At the r²SCAN level, interstitial Ar in GdInO3 (P63cm) shows a single-atom argon binding energy in the host of -4.92 eV, a volume change on inserting one Ar atom of 16.5 Å3 and a change in total magnetization of the cell upon insertion of one Ar atom of 0.00 μ_B.